Computed values

At the r²SCAN+rVV10 level, BiLa2As in P6_3/mmc, No. 194 shows an absorption cross section per particle volume (C_abs/V) for a small sphere immersed in water, 400 to 700 nm of 11 μm²/μm³ and an absorption cross section per particle volume (C_abs/V) for a small sphere immersed in water, 700 to 1350 nm of 4.5 μm²/μm³. At the DFT-r2SCAN level, Y4Ag2GaAl in R-3m shows an absorption cross section per particle volume (C_abs/V) for a small sphere immersed in water, 400 to 700 nm of 18 μm²/μm³ and an absorption cross section per particle volume (C_abs/V) for a small sphere immersed in water, 700 to 1350 nm of 6.0 μm²/μm³. At the DFT-r2SCAN level, CaLaNi2As2 in P-3m1 shows an absorption cross section per particle volume (C_abs/V) for a small sphere immersed in water, 400 to 700 nm of 20 μm²/μm³ and an absorption cross section per particle volume (C_abs/V) for a small sphere immersed in water, 700 to 1350 nm of 9.4 μm²/μm³. According to r²SCAN+rVV10, Nb2WS6 in C2/m has an absorption cross section per particle volume (C_abs/V) for a small sphere immersed in water, 400 to 700 nm of 17 μm²/μm³ and an absorption cross section per particle volume (C_abs/V) for a small sphere immersed in water, 700 to 1350 nm of 4.7 μm²/μm³. According to DFT-r2SCAN, Ta in P6_3/mmc, No. 194 has an absorption cross section per particle volume (C_abs/V) for a small sphere immersed in water, 400 to 700 nm of 9.1 μm²/μm³ and an absorption cross section per particle volume (C_abs/V) for a small sphere immersed in water, 700 to 1350 nm of 3.1 μm²/μm³. At the DFT-r2SCAN level, IrRhTi in P6_3/mmc, No. 194 shows an absorption cross section per particle volume (C_abs/V) for a small sphere immersed in water, 400 to 700 nm of 6.2 μm²/μm³ and an absorption cross section per particle volume (C_abs/V) for a small sphere immersed in water, 700 to 1350 nm of 3.4 μm²/μm³. According to DFT-r2SCAN, ordered Sn0.2Ge0.8Se in C2/m, No. 12 has an absorption cross section per particle volume (C_abs/V) for a small sphere immersed in water, 400 to 700 nm of 6.8 μm²/μm³ and an absorption cross section per particle volume (C_abs/V) for a small sphere immersed in water, 700 to 1350 nm of 1.5 μm²/μm³. At the DFT-r2SCAN level, Ag2Pt2B in P4/mbm, No. 127 shows an absorption cross section per particle volume (C_abs/V) for a small sphere immersed in water, 400 to 700 nm of 11 μm²/μm³ and an absorption cross section per particle volume (C_abs/V) for a small sphere immersed in water, 700 to 1350 nm of 7.2 μm²/μm³.